Simulation summary

At the DFT (r2SCAN) level, Hf6NZr3 (space group Cmc21) (remark: metallic, and in good metals electrons carry most of the heat) shows a ratio of bulk modulus to shear modulus of 1.74, a longitudinal sound velocity of 4.36 km/s, a transverse sound velocity of 2.49 km/s, a Debye-averaged speed of sound of 2.76 km/s, a Debye temperature θ_D of 299 K and a lower limit of lattice thermal conductivity of 0.69 W m⁻¹ K⁻¹.
According to DFT (r2SCAN), GaMg6Pt2 (space group Immm) has a bulk resistivity times mean free path along the axis where the product is largest of 20.9 ×10⁻¹⁶ Ω m².
According to DFT (r2SCAN), Sc2AgAl9 (space group P4/mmm) has a density of states at the Fermi level of 0.33 per eV per atom.
According to r2SCAN+U, Rb2PbCoF6 (space group C2/m) has an average Rb Bader charge of 0.91 e, an average Pb Bader charge of 1.58 e, an average Co Bader charge of 1.54 e and an average F Bader charge of -0.82 e.
At the hybrid DFT (HSE06) level, Ba2MgP2 (space group Ibam) shows a calculated energy gap of 1.3 eV.
At the r2SCAN+rVV10 level, C32H30Cl4N4O4 (space group P-1) shows an average C Bader charge of 0.19 e, an average H Bader charge of 0.10 e, an average O Bader charge of -1.24 e, an average N Bader charge of -0.84 e and an average Cl Bader charge of -0.24 e.
According to r2SCAN+rVV10, Br4Cl2Cs2Re (space group C2/m) has an a-axis hole mass m_h,a of 2.6 m0, a b-axis hole effective mass of 7.4 m0 and a hole effective mass along the c axis of 8.2 m0.
At the DFT (r2SCAN) level, CdHf2TeO8 (space group Cmmm) shows an electric field gradient V_zz at Cd of 13.3 ×10²¹ V/m², an asymmetry parameter of the electric field gradient at Cd of 0.72, an electric field gradient V_zz at Hf of 16.9 ×10²¹ V/m², an asymmetry parameter of the electric field gradient at Hf of 0.44, an unsigned quadrupole coupling constant (QCC) of Hf of 1379 MHz and a maximum hafnium nuclear quadrupole resonance (NQR) frequency of 290 MHz.